First-principles data

Compound, Method, Remark, Result
NaCl(110)/MgV₂O₆(001) interface, r2SCAN+rVV10, -, interface separation energy 0.471 J/m^2; closest atomic contact across the interface 2.27 angstrom; interface dipole potential -0.576 eV
Mo(110)/CuMnAs(001) interface, r2SCAN+rVV10, -, interface separation energy 4.47 J/m^2; closest atomic contact across the interface 2.58 angstrom; Φ(Mo) − Φ(CuMnAs) -0.0344 eV
WC(10-11)/PtSb(10-10) interface, r2SCAN+rVV10, -, interface separation energy 2.15 J/m^2; closest atomic contact across the interface 2.26 angstrom; Φ(WC) − Φ(PtSb) -0.409 eV
triclinic HfZrO₄(001) [baddeleyite (001)]/BiGaO₃(001) interface, r2SCAN+rVV10, -, interface separation energy 2.11 J/m^2; closest atomic contact across the interface 1.85 angstrom; interface dipole potential -0.403 eV
BaGeO₃(001)/SnO₂(101) interface, r2SCAN+rVV10, -, interface separation energy 1.49 J/m^2; closest atomic contact across the interface 2.11 angstrom; interface dipole potential -2.78 eV
Na₂S(111)/BaMg₂As₂(0001) interface, r2SCAN+rVV10, -, interface separation energy 0.997 J/m^2; closest atomic contact across the interface 2.59 angstrom; interface dipole potential -1.76 eV
P42/mnm GeO2(110) on I-42d CuInSe2(101), r2SCAN+rVV10, -, interface separation energy 0.839 J/m^2; closest atomic contact across the interface 2.26 angstrom; interface dipole potential 0.629 eV
"Zr₂InN(0001)/cubic BN(111)A interface, coincidence cell 3", r2SCAN+rVV10, this method failed a lab check: work of separation, interface separation energy 4.96 J/m^2
R-3c LaAlO3(0001) on R-3m LiRhO2(0001), r2SCAN+rVV10, -, interface separation energy 1.51 J/m^2; closest atomic contact across the interface 1.85 angstrom; interface dipole potential 1.39 eV
Ba₃V₂O₈(0001)/Ba₅Nb₄O₁₅(0001) interface, r2SCAN+rVV10, -, interface separation energy 1.54 J/m^2; closest atomic contact across the interface 2.75 angstrom; interface dipole potential -0.576 eV
rhombohedral MoS₂(0001)/LaGaO₃(110) interface, r2SCAN+rVV10, -, interface separation energy 0.377 J/m^2; closest atomic contact across the interface 3.06 angstrom; interface dipole potential 0.106 eV
K₃Sb(0001)/RbH(100) interface, r2SCAN+rVV10, -, interface separation energy 0.212 J/m^2; closest atomic contact across the interface 2.69 angstrom; interface dipole potential 0.512 eV
CuBr(110)/cubic ZnS(110) interface, r2SCAN+rVV10, -, interface separation energy 0.853 J/m^2; closest atomic contact across the interface 2.17 angstrom; interface dipole potential -0.151 eV
W(110) deposited on N-ended TaN(11−21) (ε-TaN structure), r2SCAN+rVV10, -, work of interfacial separation per unit area 3.87 J/m^2; W_adh (upper limit 2 × metal surface energy) 3.87 J/m^2; equilibrium wetting angle θeq 90.6 degrees; interfacial separation 1.18 angstrom
Fd-3m ScNi2(100) on Pna21 ZnSiN2(100), r2SCAN+rVV10, this method failed a lab check: work of separation, interface separation energy 3.09 J/m^2
Lu₂O₃(110)/ZnSe(110) interface, r2SCAN+rVV10, -, interface separation energy 0.701 J/m^2; closest atomic contact across the interface 1.93 angstrom; interface dipole potential -1.60 eV